a-GaZnO (Ga:Zn = 1:5), Zn atom (bonded to 4 O; 3.62 Å from the defect) at an O vacancy holding two H (charge +2; as one H on metal and a hydroxyl; the missing O was bonded to 4 Zn; nearest metals Zn at 1.9 Å, Zn at 1.9 Å, Zn at 2.3 Å, Zn at 2.9 Å and Zn at 3.1 Å) by r2SCAN meta-GGA (remark: such values missed their lab check; a learned potential made the glass) -> nuclear quadrupole coupling constant C_Q of ⁶⁷Zn 15.2 MHz, EFG asymmetry parameter η 0.44